Calculated properties

Formula, Case, Theory, Remark, Result
"TiN (100), bare", "reaction Mo(NtBu)2(NMe2)2 → Mo(NtBu)2(NMe2)* + NMe2* (Mo(NtBu)2(NMe2)2 = bis(tert-butylimido)bis(dimethylamido)molybdenum) at a full inhibitor layer of aniline (bound by aniline → C6H6N* + ½ H2; 4.5 per nm²), less one molecule per cell,, 1.78 nm² cell", r²SCAN+rVV10, "not checked against measurements; a higher saddle may lie on the way; from a constrained structure, not a true saddle; the inhibitors move aside, over an unknown barrier", "apparent activation energy relative to the separated reactants 2.21 eV; ETS − EIS, with the adsorbed state as initial state (IS) 2.95 eV; ΔE‡ shift of the TS level by the inhibitor (inhibited − uninhibited, best site on each) 5.24 eV"
"dried amorphous SiO2, with strained, exposed Si and 1.4 free OH per nm²", "reaction MoCl5 → MoCl4* + Cl* at a full inhibitor layer of (dimethylamino)trimethylsilane (bound by SiMe3(NMe2) → SiC3H9* + C2H6N*; 0.7 per nm²), 1.45 nm² cell", optB88-vdW//r²SCAN+rVV10, not checked against measurements; one patch of a glass that a learned potential made; the slab has a lower form, "apparent activation energy relative to the separated reactants 0.00 eV; ETS − EIS, with the adsorbed state as initial state (IS) 1.13 eV; ΔE_rxn (separated reactants → adsorbed products) -1.27 eV"
amorphous HfO2 with 6.7 OH/nm², "reaction [C4H9S]* + Hf(MeCp)2Me(OMe) → Me* + [C4H9S]Hf(MeCp)2(OMe) (Hf(MeCp)2Me(OMe) = methoxo(methyl)bis(methylcyclopentadienyl)hafnium) at a full inhibitor layer of butanethiol (bound by BuSH + OH* → C4H9S* + H2O; 3.3 per nm²), 1.19 nm² cell", HSE06-D3(BJ)//r²SCAN+rVV10, not checked against measurements; one patch of a glass that a learned potential made, "apparent activation energy relative to the separated reactants 0.54 eV; ETS − EIS, with the adsorbed state as initial state (IS) 1.62 eV; ΔE_rxn (separated reactants → adsorbed products) 0.15 eV; energy of the separated products relative to the separated reactants 0.72 eV"
"Si(100)-(2×1), with one H on each dimer atom", "reaction Si-H* + HfCl4 → Si-Cl* + HfHCl3 at a full inhibitor layer of butylphosphonic acid (bound by BuPO3H2 + H* → PC4H10O3* + H2; 5.1 per nm²), less one molecule per cell,, 1.18 nm² cell", optB88-vdW//r²SCAN+rVV10, not checked against measurements, "apparent activation energy relative to the separated reactants 0.82 eV; ETS − EIS, with the adsorbed state as initial state (IS) 1.98 eV; ΔE‡ shift of the TS level by the inhibitor (inhibited − uninhibited, best site on each) 0.23 eV; ΔE_rxn (separated reactants → adsorbed products) 0.36 eV; energy of the separated products relative to the separated reactants 1.19 eV"